Computed values

Al(CH3CH(CH2)CH3)(dmap) adsorbed on Al/Ni-terminated NiAl(110), dmap: 1-dimethylamino-2-propoxide / rev-vdW-DF2 / net charge of the adsorbed species by Bader analysis: 0.33 e / adsorption-induced work function shift Δφ for a surface area of 1.64 nm² per adsorbate: -1.22 eV / maximum harmonic vibrational wavenumber of the adsorbate: 3069 1/cm
gaseous OsO2⁺, doublet, cation of: osmium dioxide / PBE0-D3(BJ)//ωB97X-D3(BJ) / change in electronic energy from doublet to quartet: 0.12 eV
(101) surface of α-cristobalite SiO2 with 4.9 single silanols per nm², after replacing 2.5 OH per nm² with Cl, reaction OH(surface) + 1/2 Cl2(g) → Cl(surface) + 1/2 O2(g) + 1/2 H2(g), surface unit cell of 1.63 nm² / r²SCAN+rVV10 (remark: not checked against measurements) / avg. reaction energy, zero to current coverage: 1.71 eV
5-layer stack of MoS2 in AbA CaC AbA BcB CaC stacking, anion positions in capital letters, lowest atomic plane first / rev-vdW-DF2 with spin-orbit coupling (remark: not checked against measurements) / avg. ESP at layer 2 atoms minus avg. ESP at layer 1 atoms (bottom-up numbering): 70.0 mV / avg. ESP at layer 3 atoms minus avg. ESP at layer 2 atoms (bottom-up numbering): -61.6 mV / avg. ESP at layer 4 atoms minus avg. ESP at layer 3 atoms (bottom-up numbering): -63.1 mV / avg. ESP at layer 5 atoms minus avg. ESP at layer 4 atoms (bottom-up numbering): -71.2 mV
monoclinic ZrO2 (P21/c), Si on Zr's site, charge -1, spin 1/2, about C1 symmetry / HSE / total net spin on oxygen atoms: 0.34 electrons / total net spin on silicon atoms: 0.61 electrons / total net spin on zirconium atoms: 0.05 electrons
the reaction HI* → H* + I* on Ru(0001) precovered with 5.9 I per nm², 1.02 nm² cell / harmonic transition-state theory on optB88-vdW//rev-vdW-DF2 (remark: the same calculation in rev-vdW-DF2 missed its lab check on clean surfaces' barriers; any barrier to entering the layer is left out; the saddle is mainly another motion than the bond's breaking) / log10 of the reactive sticking probability at 300 °C, assuming no blocking by the layer: 0.0
amorphous In-Ga oxide (In:Ga = 1:2), O atom (bonded to 1 In and 2 Ga; 2.71 Å from the defect) at an O vacancy (charge 0; the missing O was bonded to 2 In and 2 Ga; nearest metals Ga at 1.5 Å, In at 1.9 Å, In at 2.3 Å, Ga at 2.5 Å and Ga at 3.4 Å) / r²SCAN (remark: not checked against measurements; a learned potential made the glass; with the core hole its sign may differ) / initial-state oxygen 1s core-electron binding energy minus its mean value in the film without defects: -0.38 eV / O 1s binding energy shift in the initial-state approximation, relative to the same atom without the defect: 0.28 eV
Al-substituted rutile TiO2 with interstitial hydrogen (8-f.u. supercell, 1 Al_Ti, 1 H_i), most stable configuration considered, (110) epilayer with -2% biaxial strain, P1 symmetry, undistorted rutile axes ordered so that a ≤ b, one domain, fixed cell, 0 K / LDA (remark: the same calculation in r2SCAN+rVV10 missed its lab check; the cell is polar, so this may be a frozen ferroelectric's response; undoped rutile TiO2 comes out much too soft) / effective dielectric constant perpendicular to the film plane over a ±1 MV/cm field range: 72.7 / field-induced polarization perpendicular to the film at 1 MV/cm, for the stiffer field polarity: 5.42 μC/cm² / out-of-plane energy storage density at 1 MV/cm (stiffer polarity): 2.61 J/cm³
gas-phase reaction HfI4 + SiH3OH → Hf(OSiH3)I3 + HI, second reactant: a molecular model of a lone silanol, in its smallest model; surface modeled: silica / transition-state theory with Eckart tunneling on PBE0-D3(BJ)//ωB97X-D3(BJ) (remark: not checked against measurements) / log10 of the high-pressure-limit rate constant (cm³ molecule⁻¹ s⁻¹) at 100 °C: -14.1 / log10 of the high-pressure-limit rate constant (cm³ molecule⁻¹ s⁻¹) at 200 °C: -14.1 / log10 of the high-pressure-limit rate constant (cm³ molecule⁻¹ s⁻¹) at 300 °C: -14.1 / log10 of the high-pressure-limit rate constant (cm³ molecule⁻¹ s⁻¹) at 400 °C: -14.0
gas-phase reaction W(iBu)F5 → WF5 + iBu / PBE0-D3(BJ) / ΔH_diss(298 K) of the bond: 188.9 kJ/mol / reaction entropy at 298 K and 1 bar: 212 J/(mol K)
β-silicon nitride, oxygen interstitial defect neighboring carbon incorporated on the silicon sublattice, defect charge -2, C1 point symmetry / RPBE at r²SCAN's lattice (remark: further local modes may be missing) / oxygen–carbon bond distance in the defect center: 1.232 Å
amorphous InGaZnO with metal composition In:Ga:Zn = 2:1:1 in atomic ratio / r²SCAN (remark: a learned potential made the glass) / O coordination number (average): 3.54
oxygen vacancy (V_O) in amorphous indium zinc oxide with In:Zn = 1:3, model 1 (153 atoms/cell) / r²SCAN (remark: a learned potential made the glass; not checked against measurements; the RPA puts such levels lower in energy) / defect level +2/0 below EC (positive = below the CBM), with each charge state at its minimum-energy site: -0.41 eV
silicon, niobium interstitial defect, charge 0, spin 1/2, about C3v symmetry, nucleus: Si with 4 Si at 2.36 Å, 5.93 Å from the atom with the most spin, mean of 3 alike / DD-PBE0 on HSE06 geometries (remark: sensitive to the k-mesh; the isotropic part lacks core polarization) / ²⁹Si a_iso: -11.2 MHz / anisotropic ²⁹Si hyperfine constant b (A∥ = a + 2b): -0.82 MHz
copper (#225), [010] step on the (100) surface, unreconstructed, monatomic step, from vicinal (401), terrace width 7.1 Å / r²SCAN+rVV10 on rescaled PBEsol geometries (remark: such dipoles came out smaller than the few measured ones) / step-induced dipole moment μ per edge repeat (μ > 0 lowers the work function): 0.109 D
gaseous GaHEt2, name: diethylhydridogallium / binary-encounter-Bethe (BEB) theory on Hartree-Fock orbitals with an ωB97M-V threshold (remark: not checked against measurements) / total EI cross section (10 eV): 0.133 Å² / total EI cross section (12 eV): 0.639 Å² / total EI cross section (15 eV): 1.94 Å² / total EI cross section (20 eV): 5.30 Å² / total EI cross section (30 eV): 10.1 Å² / total EI cross section (50 eV): 14.0 Å²
Al(C2H5)2Cp adsorbed on Al-terminated θ-CuAl2(001) / r²SCAN+rVV10//rev-vdW-DF2 (remark: the same calculation in rev-vdW-DF2 missed its lab check) / formation energy (against Al(C2H5)2Cp(g)): -1.34 eV / formation energy E_f with respect to solid aluminum and gaseous CH4 and H2: 8.32 eV
the reaction Rh(CH3NC(CH3)NCH2)(CO)2* → Rh(CO)2* + CH3NC(CH3)NCH2* on Rh(111) / harmonic transition-state theory on optB88-vdW//rev-vdW-DF2 (remark: the same calculation in rev-vdW-DF2 missed its lab check on barriers; a bond is so stretched that an adsorbate may be little more than its pieces; a ligand is bound by another atom than usual) / 200 °C forward rate constant, log10(k/s⁻¹): 11.3 / 300 °C forward rate constant, log10(k/s⁻¹): 11.9 / 400 °C forward rate constant, log10(k/s⁻¹): 12.3
germanium, oxygen interstitial defect neighboring a substitutional phosphorus dopant, at the experimental lattice parameters, charge state +1 / r²SCAN (remark: such values missed their lab check; one k-point can split like atoms by about 0.3 eV) / initial-state ΔBE(Ge 2p) vs. defect-free crystal (single atom at r = 2.5 Å from defect center): 0.43 eV / initial-state ΔBE(Ge 2p) vs. defect-free crystal (single atom at r = 2.6 Å from defect center): 0.46 eV / initial-state ΔBE(Ge 2p) vs. defect-free crystal (single atom at r = 2.7 Å from defect center): 0.45 eV / initial-state ΔBE(Ge 2p) vs. defect-free crystal (single atom at r = 2.8 Å from defect center): 0.48 eV / initial-state ΔBE(Ge 2p) vs. defect-free crystal (single atom at r = 3.7 Å from defect center): 0.30 eV / initial-state Ge 2p core-level binding energy shift relative to the pristine crystal, averaged over 2 atoms at 3.8 Å from the defect center (lower value of 2 inequivalent site types at that distance): 0.08 eV
H-transfer step from adsorbed CH3C to the Ir(111) surface, CH3C* → CH2C* + H* / rev-vdW-DF2 (remark: this method missed its lab check) / forward barrier Ea,fwd, referenced to the adsorbed reactant: 0.93 eV
gas-phase reaction BH2OC(CF3)(CHC(CF3)(O)) → BHOC(CF3)(CHC(CF3)(O)) + H / rev-vdW-DF2//PBE0-D3(BJ) (remark: not checked against measurements) / molar reaction enthalpy at 298 K: 196.5 kJ/mol
reaction CF3CH2(g) → CF3CH(g) + H(g), parent molecule: 2,2,2-trifluoroethyl radical / CCSD(T)//ωB97X-D3(BJ) (remark: not checked against measurements) / 0 K bond dissociation energy: 4.78 eV
antipolar orthorhombic (Pbca) HfO2 with Ce on 6.25% of the cation sites, clamped to the polar phase's (001) plane at 0% biaxial strain, in its own lowest orientation, one quasi-random Hf30Ce2O64 cell / GGA-PBEsol (remark: not checked against measurements) / shortest axis of the pseudocubic unit cell: 5.027 Å / intermediate pseudocubic lattice parameter: 5.045 Å / longest edge of the pseudocubic cell: 5.247 Å
CH3C(CH3)O on a C54 TiSi2(131) surface terminated by both Si and Ti atoms (indexed with a < b < c) / rev-vdW-DF2 / shortest C-Si distance (adsorbate C, surface Si): 2.01 Å / shortest O-Ti distance (adsorbate O, surface Ti): 1.84 Å / maximum C-C bond length within the adsorbate: 1.53 Å / C-O bond length of the adsorbed species: 1.43 Å
zirconium monosilicide (#63), migration of a lattice Si atom into a neighboring V_Si site, migration path of 2.44 Å, initial-to-final site vector (0, -0.16, -0.5) in crystal coordinates / PBEsol + a wind-force scattering model (remark: the same calculation in r2SCAN missed its lab check; its sign is often wrong in transition metals) / electron-wind coefficient K = Z*_wind ρ for current along the jump (negative for a push along the electron flow): -94 micro-ohm cm
diffusion of the Al self-interstitial along the metastable form of the coincidence interface of NiAl(110) with N-terminated wurtzite AlN(000-1), matched at 8:11 surface cells, rotated by 12.4°, AlN strained by 3.7% and -2.7% / RPBE (remark: the same calculation in r2SCAN missed its lab check; an idealized interface; the defect's lowest form includes an antisite, and might come apart; a path might leave an antisite behind; may depend on the cell's width; the clean interface may be only metastable) / diffusion barrier along [001]: 2.75 eV / lowest-direction migration energy relative to bulk: 1.13 eV / migration barrier in the easiest direction minus the bulk's, plus the segregation energy: -3.95 eV
the reaction SiIOC(CH3)(CHC(CH3)(O))* → SiOC(CH3)(CHC(CH3)(O))* + I* on Si-terminated CoSi2(111) / r²SCAN+rVV10//rev-vdW-DF2 (remark: not checked against measurements) / reaction energy for separately adsorbed reactants and products: -0.03 eV
gas-phase dissociation Rh(MeCp)(C2H4)2⁺ → Rh(MeCp)(C2H4)⁺ + C2H4 / ωB97M-V//ωB97X-D3(BJ) (remark: not checked against measurements) / dissociation energy at 0 K: 1.37 eV
initially bare cubic TaN(100), after replacing 10.4 N per nm² by O, surface unit cell of 0.77 nm² / r²SCAN+rVV10 (remark: a rebuilt layer, which a real surface needn't reach; the starting surface has a lower form) / number of broken back bonds per cell: 8
gaseous Sn(NMe2)4, name: tetrakis(dimethylamido)tin (TDMASn) / r²SCAN-D4//ωB97X-D3(BJ) (remark: not checked against measurements) / VIE: 6.75 eV / adiabatic IP: 6.77 eV / adiabatic electron affinity: 0.60 eV / VDE of the anion: 1.45 eV
gallium arsenide (#216), Sn_Ga at the ISF on the (111) plane, q = +1 / PBEsol on rescaled r²SCAN geometries (VASP) (remark: not checked against measurements; uncertain by about 0.005 eV from the potential step across the fault) / dopant segregation energy at the site closest to the fault plane, taken from the side of the polar fault with the lower dopant energy, negative values meaning segregation is favored: -0.035 eV
the gas-phase dissociation SiCl3(OSiH3)⁺ → SiCl2(OSiH3) + Cl⁺ / ωB97M-V//ωB97X-D3(BJ) (remark: not checked against measurements) / dissociation energy at 0 K: 7.22 eV